## RuPt2NiAl4 [I4/mmm], neutral Ru-on-Al antisite, 32-atom cell, from the pure elements
r²SCAN+rVV10 results
E_f: 2.42 eV

## AuCsSe₂Te [C2/c, no. 15], (001) slab, 7.3 Å thick film
DFT-PBEsol results
valence band maximum below the vacuum level: 4.65 eV

## O₃VZn [Cmcm, no. 63], (010) slab, 10.2 Å thick film
DFT-r2SCAN results
computed band-gap energy: 1.33 eV

## Sr2ZnGeN [P21/m], (010) surface, 5.6 Å film
DFT-HSE06 results
DOS near E_F (about ±0.2 eV): 0.256 states/eV per atom

## PSiTe₂Y₄ [P2/m, no. 10], Sn_Si, 1/4 substitution
r²SCAN+SOC results
DOS near E_F (about ±0.4 eV): 0.278 states/eV per atom

## Cu₃O₅Sr₂ [Cmmm, no. 65], C_O (site 1 of 3), dopant: C, 5%
DFT-r2SCAN results
lattice parameter a: 3.865 Å
unit-cell edge length b: 19.62 Å
unit-cell edge length c: 3.519 Å
mean dopant-site bond length (CN = 2): 1.847 Å
per-atom volume change ΔV/V_0: 1.535 %

## Na2LiRhH6 [Fm-3m], Mg substituting for Li, 1 in 4
DFT-PBEsol results
lattice parameter a: 7.240 Å
mean dopant-site bond length (CN = 6): 1.950 Å
per-atom volume change ΔV/V_0: 2.319 %

## PdP3 [Im-3], B substituting for P, 1 in 24
DFT-PBEsol results
energy of substitution: 1.14 eV

## Al₂Ga₆S₃Se₅ [P3m1, no. 156], P_S (site 2 of 3), 1/9 substitution
r²SCAN+D3(BJ) results
net spin magnetization integrated over the cell: 1 μ_B
highest spin magnetic moment among all atomic sites: 0.318 μ_B

## TaW₆ [R3̄, no. 148]
PET-OMat-S (machine-learned potential) results
K_0: 279 GPa

## Cu₂GaTi [Fm3̄m, no. 225], Pt_Cu, 1/16 substitution
DFT-PBEsol results
energy of substitution: -1.23 eV

## MgCd4Se5 [I-4], (100) surface, 19.1 Å film
r²SCAN+D3(BJ) results
remark: doubtful: it includes the strain energy of another functional's geometry
surface energy γ: 0.80 J/m2

## GeI₂La₂ [R3̄m, no. 166], 2D sheet, 2-layer
rVV10 results
computed lowest direct bandgap: 0.389 eV

## As₂Ga₆PSb₃ [Cm, no. 8]
DFT (LDA) results
computed band-gap energy: 0.00 eV

## As₂Ga₃P [Cc, no. 9], (010) slab, 11.8 Å thick film
DFT-HSE06 results
valence band maximum below the vacuum level: 5.46 eV

## CuFePd₂, slab model of the (100) surface, film thickness ca. 8 Å, Miller indices {110} referred to the underlying tetragonal lattice
HISS results
work function Φ: 4.61 eV